SrZn₂GaSi [I4mm] | HSE12s | average DOS within approximately ±0.2 eV of the Fermi level: 0.205 states/eV per atom | Voigt–Reuss–Hill shear modulus: 52.24 GPa | Young's modulus E in the Hill approximation: 121.9 GPa | elastic modulus C11: 120.8 GPa | elastic modulus C12: 28.74 GPa | elastic modulus C13: 28.77 GPa